Calculated properties

Compound	Space group	Functional	Shear modulus [GPa]	Elastic modulus [GPa]
orthorhombic BiPtRh2O6	Cmmm, #65	r2SCAN meta-GGA	81	215
hexagonal CaAlSi4N7	P63mc, #186	r2SCAN meta-GGA	143	350
monoclinic Ba2SrPb2Sn4	C2/m, #12	r2SCAN+rVV10	21	53
cubic Co3Zn3C	Fd-3m, #227	GGA-PBEsol	75	200
CaSiF6	Fm-3m	r2SCAN+rVV10	29	77
triclinic Li7Nb12O24	P-1, #2	r2SCAN meta-GGA	72	180
monoclinic ordered K0.5Li0.5MgSi2O5F	C2/m, #12	r2SCAN+rVV10	33.5	87.7
orthorhombic Mg2ZrSe4	Cmmm, #65	r2SCAN+rVV10	32	80
La2Th3	Immm	r2SCAN+rVV10	25.2	62
LiNi2IrO6	R3	r2SCAN meta-GGA	78	200
monoclinic Zr(HPO4)F2	P2, #3	r2SCAN meta-GGA	23	58
Mg3VO4	P63/mmc	r2SCAN meta-GGA	128	307
NiPd5B	Cm	r2SCAN meta-GGA	44	122
tetragonal CsTiO2	I-42d, #122	r2SCAN+U	27	70
Ba2CuSb	Fm-3m	r2SCAN+rVV10	17	44
triclinic Al2Ti2O7	P1, #1	r2SCAN meta-GGA	93.4	237
orthorhombic Cd3TeSe2	Fdd2, #43	r2SCAN+rVV10	14	39
trigonal LiYCu2As2	P-3m1, #164	r2SCAN+U	51	127
cubic TiCrRuSi	F-43m, #216	r2SCAN meta-GGA	77	206
Cu2V6O15	P-1	r2SCAN meta-GGA	43	113
monoclinic Cu8Al4CrGeO14	Cm, #8	r2SCAN meta-GGA	66	175
monoclinic Zr2Cr3Bi	P21/m, #11	r2SCAN meta-GGA	58	143
orthorhombic Li2IrPtCdAl3	Pmm2, #25	r2SCAN+rVV10	47.2	126
Fe4Si5O5(PO4)(P2O7)5	P1	r2SCAN+U	38	92